Computed values

Calculations on a free-standing (011) film of 8 cation layers cut from polar orthorhombic (Pca21) ZrO2 (polar axis c, at -1.5% biaxial strain, bare, faces named by its polarization as cut) with HSE06 on r2SCAN+rVV10 geometries (remark: not checked against measurements; the film left that phase as it relaxed, and what it became depends on the search) yield an excess energy per surface area (mean of both faces, relative to the equally strained crystal) of 1.124 J/m², an energy relative to the bulk monoclinic (P21/c) phase without strain of 399.4 meV per cation and a vacuum level at the polarization's positive face minus that at its negative face of 0.00 eV.
With r2SCAN+rVV10, we obtain for Ce-doped polar orthorhombic Hf0.5Zr0.5O2 (Pca2₁) with Ce on 6.25% of cation sites ((111) film at +3% biaxial strain, one quasi-random Hf15Zr15Ce2O64 cell, uniform polarization reversal through the tetragonal structure) (remark: the tetragonal structure is no minimum here, so the path may pass by others) a mean travel of the anions relative to the cations of 0.463 Å and an effective charge of an anion over its travel of -1.92 e.
Calculations on the gas-phase dissociative ionization e⁻ + AuMe(NH3) → AuMe + NH3⁺ + 2 e⁻ with B2GP-PLYP-D3(BJ)//ωB97X-D3(BJ) (remark: not checked against measurements) yield a thermochemical threshold energy at 0 K of 11.30 eV.
With LAK on r2SCAN geometries, we obtain for an O atom (bonded to 2 In, 1 Ga and 1 Zn; 3.61 Å from the defect) at an O vacancy (charge +2; the missing O was bonded to 2 In and 1 Ga; nearest metals In at 2.4 Å, In at 2.5 Å, Ga at 2.9 Å, Ga at 3.0 Å and Zn at 3.1 Å) in InGaZnO4 (amorphous, low density, 5.53 g/cm³) (remark: such values missed their lab check; a learned potential made the glass) a quadrupole coupling C_Q of ¹⁷O of 3.01 MHz.
Calculations on an O atom (bonded to 2 Si at 1.62 to 1.71 Å with an angle of 96°; 2.6 Å from the defect's centre; 3.8 Å into the amorphous SiO2 from the electrode's outer plane) at interstitial O (2.0 Å into the amorphous SiO2 from the electrode's outer plane) in a stack of amorphous SiO2 layer between (001)-oriented TiN electrodes with an additional 1.7 oxygen atoms per square nanometre with r2SCAN ΔSCF (remark: atoms' shifts narrowly missed their lab check; one small model of the interface) yield a core-level O 1s binding-energy shift (relative to the same atom without the defect) of -1.34 eV.
Calculations on the aqueous equilibrium [SbCl(OH)3]⁻ + Cl⁻ + H⁺ ⇌ [SbCl2(OH)2]⁻ + H2O with r2SCAN-D4/SMD//B3LYP-D4 with 12 explicit outer waters (remark: not checked against measurements, and ωB97M-V/SMD's mean absolute error on binding constants is 1.8 log units) yield a log10 of the equilibrium constant at 25 °C of 1.3.
With optB88-vdW//rev-vdW-DF2, we obtain for the surface reaction HCN_ads → CH_ads + N_ads on Rh(111) with 2.0 × 10¹⁴ cm⁻² of preadsorbed CN (1.01 nm² cell) (remark: the same calculation in rev-vdW-DF2 missed its lab check on clean surfaces' barriers) an activation barrier from the adsorbed reactant of 0.92 eV, a reverse activation barrier from the separately adsorbed products of 1.55 eV and an energy of the transition state less that on the clean surface, both relative to the gas of 0.05 eV.
With ωB97M-V//ωB97X-D3(BJ), we obtain for the gas-phase ion-pair formation e⁻ + GaBr3(NHMe2) → GaBr3⁻ + HNMe2⁺ + e⁻ (remark: not checked against measurements) a thermochemical threshold energy at 0 K of 7.70 eV.